Computed values

An O atom (neighbours Ga at 1.84 Å (which has 4 O), Zn at 1.89 Å (4 O), Zn at 1.89 Å (4 O); 2.3 Å from the defect) at an O vacancy holding one H (charge -1; as H on metal; the missing O was bonded to 1 In, 1 Ga and 2 Zn; nearest metals Ga at 1.7 Å, Zn at 2.0 Å, Zn at 2.4 Å, In at 3.1 Å and Ga at 3.2 Å) in amorphous-phase InGaZnO$_4$ was studied in HSE06 ΔSCF on r2SCAN geometries (remark: not checked against measurements; a learned potential made the glass; it may ionize in a larger cell; metals trap two of the electrons, and in HSE06 such forms are almost never as stable as charge +1; without the cell's charged background, about 0.2 eV higher per unit of positive charge), where its ΔE$_B$(O 1s) with respect to the pristine-film O average equals -1.04 eV.